DFT results

formula; space group; system; theory; remark; top optical phonon [cm⁻¹]
B2TiV; Amm2; under an applied pressure of 10 GPa; PET-OMat-S (machine-learned potential); without LO-TO splitting; 808